Simulation summary

Q: What does r²SCAN-L give for Mg6SeO5 (No. 157)?
A: The energy of mixing from MgSe and MgO in the P63mc structure is 71.51 meV/atom.